Simulation summary

In the lab, O4 Pb3 (P42/mbc) shows a band gap of 2.1 eV (n-type). r2SCAN0 predicts that Co_Pb (site 1 of 2) in orthorhombic O4 Pb3 (#55) (1 out of 12) has a calculated widest gap in the density of states around EF of 2.037 eV, a calculated HOMO-LUMO energy gap ΔEHL of 2.037 eV, a total spin moment ms of the cell of 1 μ_B and a highest spin moment of any atom of 1.438 μ_B.

r2SCAN-L predicts that rhombohedral Al4 Co1 Cu1 Ni2 (#166) has a mean density of states in a window of roughly ±0.4 eV centred on EF of 0.383 states/eV per atom.